Formula & Symmetry & Case & Theory & Remark & Result & experiment \\
\hline
La3AlGe & Pmc21 & - & r²SCAN & - & G 27 GPa; tensile modulus 68 GPa & - \\
HfV3C & Pnma & - & r²SCAN & - & mass density 8.89 g cm⁻³; energy above the convex hull of competing phases 100 meV atom⁻¹; cohesive energy (E_coh) 5.94 eV/atom; total DOS at the Fermi energy 0.76 per eV per atom & - \\
Be15Ge16BiP32 & P-4 & - & HSE & - & net spin moment 0.00 Bohr magnetons per atom & - \\
Ba7VW8O32 & P1 & - & r²SCAN & - & volume per atom 16.3 Å³ per atom & - \\
MgCd4O5 & I-4 & - & DD-r2SCANH with spin-orbit coupling & - & excess of the smallest direct bandgap over the fundamental bandgap at the DD-r2SCANH level 0.00 eV & - \\
Mn2VGa & Fm-3m & - & r²SCAN & - & G 67 GPa; tensile modulus 166 GPa & - \\
Cd8Sn4Ge4AsP15 & P1 & - & r2SCANh & - & E_f -0.18 eV/atom & - \\
HfCu2 & I4/mmm & - & r²SCAN & - & theoretical band gap 0.00 eV & - \\
Ca3(PO4)2 & R-3m & - & r²SCAN & - & mass density 3.48 g cm⁻³; energy above the convex hull of competing phases 15 meV atom⁻¹; cohesive energy (E_coh) 5.87 eV/atom & density 3.47 g/cm³ (tuite); Ca3(PO4)2 (phase not stated): cohesive energy 7278 kJ/mol (298 K, standard enthalpy of atomisation) \\
Ga2MoO6 & P42/mnm & - & r2SCAN+rVV10 & - & K0 226 GPa & - \\
Mg8Ga16OTe15Se16 & P1 & - & HSEsol & - & theoretical band-gap energy (incl. SOC) 2.05 eV; mass density 4.87 g cm⁻³; energy above the convex hull of competing phases 57 meV atom⁻¹ & - \\
ErAgTe2 & P-421m & - & r2SCAN+rVV10 & - & G 25 GPa; tensile modulus 63 GPa & - \\
Ti3SnO8 & Cmmm & - & HSE & - & theoretical band gap 3.38 eV & - \\
aluminum monosulfide (AlS) & P63/mmc & - & r²SCAN & - & net spin moment 0.00 Bohr magnetons per atom & - \\
Ba4(CN2)N2 & Pnma & interstitial Fe & r²SCAN & may include the filling of a band & binding energy of a single interstitial Fe atom -1.77 eV & - \\
ScCrO3 & Pnma & - & r2SCAN, with faces that a learned potential relaxed and DFT didn't & - & nanoparticle formation energy ΔEf at a size of 5 nm, using slab models relaxed only with a machine-learned interatomic potential -2.971 eV/atom & - \\
CaAlF5 & P21/c & - & r2SCAN+U ΔSCF, scaled to measurement & - & estimated energy of the first Ce³⁺ 4f–5d absorption band 4.43 eV & - \\
AuHf8Zr7O32 & P1 & - & r²SCAN & - & K0 209 GPa & - \\
RhBi2 & P21/c & (100) surface, sites: 1 & RPA, on RPBE's structures & - & E_ads^RPA(OH) 0.55 eV & - \\
brownmillerite barium indate & - & gap: G0W0, wavelength: 589, thickness: 500 & r2SCAN with independent particles and G0W0's gap, at 589 nm & - & index of refraction at λ = 589 nm (if hν is below the direct bandgap) 2.01; optical birefringence at λ = 589 nm (provided ħω is below the direct bandgap) 0.086 & - \\
Na2In2SiS6(110) surface & Cc & - & r2SCAN+rVV10 & perhaps lowered by a distortion & specific surface energy 0.47 J m-2 & - \\
Ni2V4O9 & P-3c1 & - & r2SCAN+rVV10 & - & mass density 5.36 g cm⁻³; energy above the convex hull of competing phases 13 meV atom⁻¹; cohesive energy (E_coh) 5.99 eV/atom & - \\
Zn2SnGeP4 & I-4 & - & r²SCAN & - & mass density 4.36 g cm⁻³; energy above the convex hull of competing phases 7 meV atom⁻¹; cohesive energy (E_coh) 3.23 eV/atom & - \\
InAl2As3 & Cc & - & HSE & - & theoretical band gap 2.06 eV & - \\